DFT results

Q: What does HISS give for C on O's site with added H near the interface of amorphous Al2O3 on β-Ga2O3(-201) (3.4 Å on the β-Ga2O3 side of interface 1) (remark: one site in one model; includes a wider rearrangement of the stack; an unsure charge correction; its depth differs with its charge; the passivant doesn't stay bonded at the defect; not checked against measurements)?
A: The passivation reaction energy (negative if exothermic) exchanging atoms with H2 molecules (Fermi level at mid-gap of β-Ga2O3) is -0.49 eV.

Task: estimate the HISS result for substitutional carbon (C_O) with additional hydrogen near the a-Al2O3/a-InGaZnO4 heterointerface (d_int = 6.3 Å (in a-InGaZnO4, from interface #2)) (remark: one site in one model; the defect moves or rebonds away from this site; an unsure charge correction; its depth differs with its charge; the passivant doesn't stay bonded at the defect; not checked against measurements).
Answer: DFT reaction energy of passivation against H2 molecules, E_F at mid-gap in amorphous InGaZnO4 (negative values exothermic) -1.36 eV

Q: What does DFT-r2SCAN give for V_O+H near the interface of the Hf0.5Zr0.5O2/SiO2/Si(001) stack (0.1 Angstrom into the amorphous Hf0.5Zr0.5O2 layer from interface 2, the first SiO2–Hf0.5Zr0.5O2 interface) (remark: one site in one model; the defect moves or rebonds away from this site; includes a wider rearrangement of the stack; a lower structure may be missing; not checked against measurements)?
A: The passivation energy relative to H2 molecules (negative if exothermic) with the Fermi level at Si midgap is 0.38 eV.

Q: What does DFT-HSE06 give for Si on Ga's site with added H near the interface of Si3N4 on the polar faces of Al0.25Ga0.75N (within Al0.25Ga0.75N at 3.2 Å from interface 1, formed by Si3N4 and the metal-polar (0001) surface of Al0.25Ga0.75N) (remark: one site in one model; the passivant doesn't stay bonded at the defect; not checked against measurements)?
A: The ΔE(passivation) with H2 molecules as the source or sink of atoms, for ε_F at midgap in Al0.25Ga0.75N (negative values exothermic) is 0.68 eV.

Task: estimate the DFT-r2SCAN result for N on Si's site with added H near the interface of pseudomorphic Si0.75Ge0.25 on Si(001) (7.9 Å into the Si0.75Ge0.25 from interface 1) (remark: one site in one model; the passivant doesn't stay bonded at the defect; not checked against measurements).
Answer: ΔE(passivation) with H2 molecules as the source or sink of atoms, for ε_F at midgap in Si0.75Ge0.25 (negative values exothermic) -0.34 eV

Q: What does DFT-r2SCAN give for a near-interface O vacancy complexed with 2 H atoms at Si4O5N2/Si(001) (d_int = 1.5 Å (in a-Si4O5N2, from interface #1)) (remark: one site in one model; not checked against measurements)?
A: The passivation energy relative to H2 molecules (negative if exothermic) with the Fermi level at Si midgap is -0.16 eV.

Q: What does DFT-r2SCAN give for H-decorated In_Si near the (001) Si–Si3N4 interface (3.9 Å on the silicon side of interface no. 1) (remark: one site in one model; not checked against measurements)?
A: The passivation energy relative to H2 molecules (negative if exothermic) with the Fermi level at Si midgap is -0.42 eV.

Q: What does DFT-r2SCAN give for a vacancy on an O site with H incorporated, near the interface of Al2O3 on GaAs(001) with Ga termination (0.1 Å into the amorphous Al2O3 from interface 1, the upper cation-terminated (001) face of GaAs against Al2O3) (remark: one site in one model; includes a wider rearrangement of the stack; a lower structure may be missing; its depth differs with its charge; not checked against measurements)?
A: The ΔE(passivation) with H2 molecules as the source or sink of atoms, for ε_F at midgap in GaAs (negative values exothermic) is 0.27 eV.